First-principles data

periclase (MgO), defect pair of a substitutional Ti impurity at the Mg site and a substitutional B impurity at the Mg site (Ti(Mg)–B(Mg)), charge -1, spin 1, about Cs symmetry, nucleus: Mg with 6 O at 1.96 to 2.14 Å, 6.64 Å from the atom with the most spin | PBEsol on HSE06 geometries (remark: the isotropic part lacks core polarization) | isotropic ²⁵Mg hyperfine coupling a -1.93 MHz | axial ²⁵Mg hyperfine coupling b (A∥ = a + 2b) -0.11 MHz